Calculated properties

- dibismuth tritelluride (Bi₂Te₃) (space group R3̄m), +1% biaxial strain in the (0001) plane: PBE+D3(BJ) strain normal to the (0001) plane -1.086 %
- LuInO3 (space group C2/m): SevenNet-0 (machine-learned potential) formation energy -2.59 eV/atom
- indium monobromide (InBr), sheet: LDA (remark: doubtful: it includes the strain energy of another functional's geometry) formation energy -0.67 eV/atom
- GaSc₃N₄ (space group P4/mmm): SevenNet-0 (machine-learned potential) bulk modulus 226 GPa
- Al₂MnTe₄ (space group Fmm2): MACE-MPA-0 (machine-learned potential) volume 32.3 Å³/atom
- Bi₄S₃Se₃, sheet: HSE computed smallest direct gap 1.788 eV
- monoclinic silver orthovanadate, -1.5% biaxial strain in the (001) plane: r²SCAN (remark: doubtful: two programs disagree under PBEsol) longest distance from Ag to its first shell of neighbours 2.421 Å
- AlIn₃O₆ (space group R3), -2.4% uniaxial strain along [0001]: SevenNet-l3i5 (machine-learned potential) energy relative to the unstrained cell 3.923 meV/atom, uniaxial stress, positive in tension -4.350 GPa
- Zn₅HgSTe₅ (space group P3m1): r²SCAN formation energy -0.51 eV/atom
- TaFeCa₂O₆ (space group P4/mmm), on the lattice of Pb2FeTaO6: GGA-PBE net magnetic moment 0.38 μB/atom
- CdK₂SiSe₄ (space group I4̄), +1% uniaxial strain along [110]: WC computed smallest direct gap 1.931 eV
- ReW₃S₈ (space group Pmm2), +2.4% uniaxial strain along [001], other dimensions held: PBE+D3(BJ) density of states within about 0.4 eV of the Fermi level 0.219 states/eV per atom, energy relative to the unstrained cell 6.178 meV/atom, uniaxial stress, positive in tension 4.676 GPa